Crystal	Space group	experimental value	Functional	Formation enthalpy [eV atom⁻¹]
Rh4PdPt2	R-3m	-	r2SCAN	0.02
MnCo2Zn2	R-3m	-	r2SCAN	-0.07
NaCrTi2O6	C2/c	-	r2SCAN+U	-2.85
Hg2Zn2O2(SeO4)2·H2O	Pbcm	-	r2SCAN	-0.94
TaNbVW	F-43m	-	r2SCAN	-0.04
C12H20O5	C2	-	r2SCAN+rVV10	-0.36
(PCl6)(P5N4Cl12)	P21/m	-	r2SCAN+rVV10	-0.79
scandium(III) sulfide	R-3m	Sc2S3 (Fddd): formation enthalpy = -1171.5 kJ/mol (298 K)	r2SCAN+rVV10	-2.12